Simulation summary

At the DFT-r2SCAN level, a slab model of the (110) surface of LaCoPdP2 (~8 Å slab cut parallel to {100} of the tetragonal parent structure, with Ni occupying the outermost Co sites) shows an electronic density of states near the Fermi level (within about 0.2 eV) of 0.521 states/eV per atom.
According to DFT-r2SCAN, a slab model of the (100) surface of MgHfZn (about 8 Å thick, with indium in place of the outermost magnesium) has an electronic density of states near the Fermi level (within about 0.2 eV) of 0.710 states/eV per atom.
According to vdW-DF3-opt1, a (001) slab of TiNb4C4 (#87) (slab thickness = 4.4 Å) has an electronic density of states near the Fermi level (within about 0.2 eV) of 0.551 states/eV per atom.
At the HISS level, ordered Ge2.5Si1.5C (#44) shows an electronic density of states near the Fermi level (within about 0.2 eV) of 0.036 states/eV per atom.
According to MVS, a (110) slab of ScRhCoIn (#216) (slab thickness = 11.0 Å) (remark: doubtful) has an electronic density of states near the Fermi level (within about 0.2 eV) of 0.590 states/eV per atom.
According to BLYP, a (110) slab of NbPd (#123) (slab thickness = 9.8 Å) has an electronic density of states near the Fermi level (within about 0.2 eV) of 1.004 states/eV per atom.
At the HISS level, a (100) slab of TaNi4Ga (#12) (slab thickness = 8.5 Å) shows an electronic density of states near the Fermi level (within about 0.2 eV) of 0.367 states/eV per atom.
At the DFT-PBEsol level, a (10-11) slab of Ag3CuIn3 (#194) (slab thickness = 7.6 Å) shows an electronic density of states near the Fermi level (within about 0.2 eV) of 0.430 states/eV per atom.
At the HSEsol level, the (110) surface of MgAgBi (F-43m) (16.4 Å film) shows an electronic density of states near the Fermi level (within about 0.2 eV) of 0.141 states/eV per atom.
According to rev-vdW-DF2, the (11-20) surface of ScAl2Si2 (P-3m1) (10.3 Å film) has an electronic density of states near the Fermi level (within about 0.2 eV) of 0.371 states/eV per atom.
At the DFT-HSE06 level, a (110) slab of SnTe3 (#123) (slab thickness = 12.6 Å) (remark: doubtful) shows an electronic density of states near the Fermi level (within about 0.2 eV) of 0.342 states/eV per atom.
According to DFT-PBEsol, Mo2Ru5 (#166) has an electronic density of states near the Fermi level (within about 0.2 eV) of 1.143 states/eV per atom.
At the DFT-PBEsol level, a (001) slab of PdBiAs (#198) (slab thickness = 12.7 Å) shows an electronic density of states near the Fermi level (within about 0.2 eV) of 0.406 states/eV per atom.
At the mBEEF level, the (110) surface of Ca2AuGa (P4/mmm) (7.6 Å film) shows an electronic density of states near the Fermi level (within about 0.2 eV) of 0.705 states/eV per atom.
At the MS0 level, RhAl3 (#194) shows an electronic density of states near the Fermi level (within about 0.2 eV) of 0.209 states/eV per atom.
According to r2SCAN+SOC, HfPd2Au (#123) has an electronic density of states near the Fermi level (within about 0.2 eV) of 0.319 states/eV per atom and an average electron speed at the Fermi level of 6.293 10⁵ m/s.